Computed values

ordered In0.8Ga0.2P in I-4, No. 82 was studied in GGA-PBEsol, where its hole effective mass (harmonic mean over directions) equals 0.137 m_0, its G_VRH equals 35.50 GPa, its VRH Young's modulus equals 91.10 GPa, its elastic stiffness c11 equals 109.5 GPa and its elastic stiffness c12 equals 45.81 GPa. Within GGA-PBEsol, Be3HgMg2Te6 in Cm is found to have a hole effective mass (harmonic mean over directions) of 0.417 m_0. Within HSE, Ti6Ga2O in Fm-3m (remark: doubtful) is found to have a hole effective mass (harmonic mean over directions) of 1.092 m_0. Within r²SCAN, ordered Mg1.5Hg0.5OS in C2, No. 5 is found to have a hole effective mass (harmonic mean over directions) of 3.333 m_0, a G_VRH of 25.55 GPa, a VRH Young's modulus of 69.36 GPa, an alloy formation enthalpy from the I-42d parent compounds Hg2OS and Mg2OS of -23.21 meV per atom, a Poisson's ratio νH in the Hill approximation of 0.357 and a polycrystalline longitudinal sound velocity of 5.125 km/s. Within r²SCAN, Sr4NiS6 in R-3c, No. 167 is found to have a hole effective mass (harmonic mean over directions) of 0.756 m_0. Cd2ZnHg3S5Te in P1, No. 1 was studied in LDA (remark: doubtful: the gap is so narrow that the bands may be inverted), where its hole effective mass (harmonic mean over directions) equals 0.096 m_0. CaAu2SiS4 in I222, No. 23 was studied in mBJ, where its hole effective mass (harmonic mean over directions) equals 0.588 m_0 and its median energy of optical transitions equals 6.611 eV. ordered Cs0.5K0.5ScTe2 in C2/m, No. 12 was studied in r²SCAN, where its hole effective mass (harmonic mean over directions) equals 0.374 m_0 and its alloy formation enthalpy from the P63/mmc parent compounds CsScTe2 and KScTe2 equals 12.07 meV per atom.